Crystal & Symmetry & Functional & Remark & Net magnetic moment [μB per atom] \\
\hline
praseodymium orthoferrite (PrFeO$_3$) & - & HSE06 & 4f moments left out & 0.00 \\
Ce$_2$U$_4$Co$_9$B$_4$ & P6/mmm, no. 191 & r2SCAN & the magnetic order is undecided & 0.02 \\
molybdenum trifluoride & R-3, no. 148 & r²SCAN+U & - & 0.00 \\
rubidium hexafluoroniobate & Fm-3m, no. 225 & r2SCAN & - & 0.00 \\